Simulation summary

SevenNet-l3i5 (machine-learned potential) gives ordered Ga0.25Al0.75Sb0.25As0.75 (space group R3m, #160) a stiffness matrix element C44 of 25.53 GPa, a ν (Hill average) of 0.293, an empirical-model Hv of 4.289 GPa, a longitudinal sound speed in the polycrystalline material of 4.854 km/s, a transverse sound velocity vt of the polycrystalline aggregate of 2.626 km/s and a Debye characteristic temperature from elastic data of 298.2 K.

MACE-MPA-0 (machine-learned potential) predicts that NiCu2Al4 (space group I4/mmm, #139) has a stiffness matrix element C44 of 72.34 GPa, a ν (Hill average) of 0.326, a longitudinal sound speed in the polycrystalline material of 6.151 km/s, a transverse sound velocity vt of the polycrystalline aggregate of 3.124 km/s and a Debye characteristic temperature from elastic data of 430.6 K.

MACE-MPA-0 (machine-learned potential) predicts that Rb3AgBr2 (space group I4/mmm, #139) has a stiffness matrix element C44 of 3.58 GPa, a ν (Hill average) of 0.282, a longitudinal sound speed in the polycrystalline material of 2.255 km/s, a transverse sound velocity vt of the polycrystalline aggregate of 1.242 km/s and a Debye characteristic temperature from elastic data of 116.6 K.

MACE-MPA-0 (machine-learned potential) predicts that ordered CsYS1.5Te0.5 (space group P3m1, #156) has a stiffness matrix element C44 of 21.14 GPa, a ν (Hill average) of 0.244, a longitudinal sound speed in the polycrystalline material of 3.861 km/s, a transverse sound velocity vt of the polycrystalline aggregate of 2.246 km/s and a Debye characteristic temperature from elastic data of 234.2 K.